Simulation summary

formula	method	remark	mean coordination by solid-angle shells	mean bond length by solid-angle shells [Å]
a-Cu0.7P0.16Zr0.14	r2SCAN meta-GGA	a learned potential made the glass; the density missed its lab check	11.523	2.631